First-principles data

InGaZnO$_{4}$ with an amorphous structure, O atom (of a hydroxyl; neighbours In at 2.15 Å (which has 6 O), In at 2.25 Å (6 O), In at 2.51 Å (6 O); H at 0.991 Å; 0.99 Å from the defect) at interstitial H (charge +1; as a hydroxyl; nearest metals In at 2.5 Å, In at 2.7 Å, Ga at 2.7 Å, Ga at 2.9 Å and In at 3.1 Å) by r2SCAN ΔSCF (remark: a learned potential made the glass; without the cell's charged background, about 0.2 eV higher per unit of positive charge) => core-level O 1s binding-energy shift (relative to its element's mean in the defect-free film) 1.45 eV
gas-phase reaction Sr(NMe2)2 → Sr(NMe2) + NMe2 by PBE0-D3(BJ) (remark: not checked against measurements) => bond dissociation enthalpy at 298 K 233.4 kJ/mol, reaction entropy at 298 K and 1 bar 172 J/(mol K)
CHCHCCO* fragmentation step giving C$_{2}$H$_{2}$* + CCO* on an Cu(111) slab by rev-vdW-DF2 (remark: not checked against measurements) => reaction energy (each species adsorbed separately) 0.21 eV
SiH3(NEt2) adsorbed on bare α-Al2O3(0001), coverage 0.73 per nm², intact by r2SCAN+rVV10 (remark: partly dissociated, with a bond stretched by over 18%; at best metastable, as a reacted form is lower in r2SCAN+rVV10) => deformation energy of the surface 1.75 eV, deformation energy of the adsorbate 3.91 eV, interaction energy of the deformed adsorbate and surface -8.06 eV, nonlocal dispersion term of the adsorption energy -0.49 eV
N-for-O substitution in amorphous In-Ga oxide with 3 In to every 1 Ga, at an O site originally bonded to Ga at 1.93 Å, Ga at 1.93 Å, In at 2.13 Å by r2SCAN meta-GGA (remark: a learned potential made the glass; not checked against measurements, and a related check on crystals missed; the RPA puts such levels lower in energy; one site in one model) => transition level below conduction band (+1/-1) 0.19 eV
HfZrO$_{4}$ in P-1, La at the Zr position ($\mathrm{La_{Zr}}$), an ordered alloy by r2SCAN meta-GGA => unpaired electrons (charge +1) 0.0, unpaired electrons (charge 0) 1, unpaired electrons (charge -1) 0.0
CH$_{2}$CH* + O* → C$_{2}$H$_{2}$* + OH* step on the (10-11) surface of Ru by r2SCAN+rVV10//rev-vdW-DF2 (remark: not checked against measurements) => reaction energy (each species adsorbed separately) -0.17 eV
rutile-type TiO$_{2}$, (110) film clamped to the lattice of RhO2, space group Cmm2, the ideal rutile cell's axes a ≤ b by DFT (PBEsol) (remark: not checked against measurements) => lattice constant a 4.509 Å, lattice constant b 4.509 Å, lattice constant c 3.080 Å, volume per formula unit 31.29 Å³, largest deviation of a cell angle from 90° 1.0 degrees
an antiparallel bilayer of HfSe2 in AbC AcB stacking, at -2% biaxial strain, sites lettered from the bottom, anions in capitals by r2SCAN+rVV10 (remark: not checked against measurements) => interlayer spacing between the facing atomic planes 3.203 Å, electrostatic potential step (vacuum above minus below) 71.1 mV, interlayer shear mode of rigid layers 11.4 cm-1, interlayer breathing mode of rigid layers 26.2 cm-1, mean electrostatic potential at the upper layer's atoms minus the lower's 60.3 mV, electron transfer from the lower layer to the upper -1.66 ×10¹² cm⁻²
HCOOH adsorbed on bare α-quartz SiO2(0001), closed by siloxane bridges, coverage 0.70 per nm², intact by r2SCAN+rVV10 => deformation energy of the surface 0.02 eV, deformation energy of the adsorbate 0.00 eV, interaction energy of the deformed adsorbate and surface -0.38 eV, nonlocal dispersion term of the adsorption energy -0.14 eV, zero-point energy change on adsorption 0.02 eV, highest harmonic wavenumber of the adsorbate 3654 cm-1
the gas-phase reaction TeH(NCO) → Te + HNCO by transition-state theory on r2SCAN-D4//PBE0-D3(BJ) (remark: not checked against measurements; the products need a change of spin) => log10 of the high-pressure rate constant in s⁻¹ (200 °C) -4.3, log10 of the high-pressure rate constant in s⁻¹ (300 °C) -1.2, log10 of the high-pressure rate constant in s⁻¹ (400 °C) 1.0
gas-phase dissociative electron attachment e⁻ + ZnCl(StBu) → ZnCl + StBu⁻ by ωB97M-V//ωB97X-D3(BJ) (remark: not checked against measurements) => thermochemical threshold energy at 0 K 1.37 eV